{"compound": "orthorhombic Ga2SiO5", "space_group": "Pnma, no. 62", "method": "DFT (r2SCAN)", "remark": "doubtful: the result may have an error that comes from the set-up or the analysis", "avg. 1NN shell distance (Ga site) [Å]": 2.014}